{"formula": "bare Ir(111)", "case": "In atom (bonded to 3 Cl, and to Ir of the surface) of intact adsorbed InCl3, coverage 0.98 per nm²", "xc": "RPBE ΔSCF on r²SCAN+rVV10 geometries", "remark": "its lab check passed, but had no case like this; its calibration, in a metal, may not carry over; at best metastable, as a reacted form is lower", "core-level In 3d5/2 binding energy (from the Fermi level, calibrated to one measured line) [eV]": 444.04}
{"formula": "hydroxylated bixbyite In2O3(111), with 3.4 bridging OH per nm²", "case": "surface In atom (bonded to 5 O; 1.5 Å below the adsorbate-free surface's top heavy atom) beside the adsorbed product of the step O-H* + GaMe3 → O-GaMe2* + CH4, coverage 0.56 per nm²", "xc": "r²SCAN ΔSCF on r²SCAN+rVV10 geometries", "remark": "its lab check passed, but had no case like this; its calibration, in a metal, may not carry over; the product may have lower forms", "core-level In 3d5/2 binding energy (from the vacuum level of the adsorbate-free surface, calibrated to one measured line) [eV]": 448.75}
{"formula": "α-cristobalite SiO2(101) with 4.9 single silanols per nm²", "case": "In atom (bonded to 2 C and Cl, and to O of the surface) of intact adsorbed InMe2Cl, coverage 0.61 per nm²", "xc": "HSE06 ΔSCF on r²SCAN+rVV10 geometries", "remark": "its lab check passed, but had no case like this; its calibration, in a metal, may not carry over", "core-level In 3d5/2 binding energy (from the vacuum level of the adsorbate-free surface, calibrated to one measured line) [eV]": 450.65}
{"formula": "hydroxylated monoclinic ZrO2(-111) slab carrying 2.3 terminal OH groups, 2.3 bridging OH groups and 2.3 H2O molecules per square nanometer of surface", "case": "In atom (in C2H6In; bonded to 2 C, and to 2 O of the surface) of the adsorbed product of the step O-H* + InMe3 → O-InMe2* + CH4, surface concentration Γ = 0.75 nm⁻²", "xc": "HSE06 ΔSCF on r²SCAN+rVV10 geometries", "remark": "its lab check passed, but had no case like this; its calibration, in a metal, may not carry over; the product may have lower forms", "core-level In 3d5/2 binding energy (from the vacuum level of the adsorbate-free surface, calibrated to one measured line) [eV]": 449.47}
{"formula": "clean W(110)", "case": "In atom (bonded to 4 W of the surface) of reacted InCl3 (split into In (on W) and 3 × Cl (on W)), surface concentration Γ = 0.88 nm⁻²", "xc": "RPBE ΔSCF on r²SCAN+rVV10 geometries", "remark": "its lab check passed, but had no case like this; its calibration, in a metal, may not carry over; other products may be lower", "core-level In 3d5/2 binding energy (from the Fermi level, calibrated to one measured line) [eV]": 443.23}
{"formula": "clean (110) surface of InP", "case": "surface In atom (bonded to 3 P, and to N of the adsorbate; 0.3 Å below the adsorbate-free surface's top heavy atom) beside intact adsorbed HfCp(NMe2)3, surface concentration Γ = 0.68 nm⁻²", "xc": "r²SCAN ΔSCF on r²SCAN+rVV10 geometries", "remark": "its lab check passed, but had no case like this; its calibration, in a metal, may not carry over", "core-level In 3d5/2 binding energy (from the vacuum level of the adsorbate-free surface, calibrated to one measured line) [eV]": 449.12}
{"formula": "hydroxylated (0001) surface of wurtzite ZnO with 5.6 bridging OH groups per nm²", "case": "In atom (in C4H10In; bonded to 2 C, and to 2 O of the surface) of the adsorbed product of the step O-H* + InEt3 → O-InEt2* + C2H6, surface concentration Γ = 0.92 nm⁻²", "xc": "HSE06 ΔSCF on r²SCAN+rVV10 geometries", "remark": "its lab check passed, but had no case like this; the slab has an unscreened polarization field; the slab's own field lowers the top's lines by roughly 0.2 eV against the substrate's; its calibration, in a metal, may not carry over; the product may have lower forms", "core-level In 3d5/2 binding energy (from the vacuum level of the adsorbate-free surface, calibrated to one measured line) [eV]": 447.31}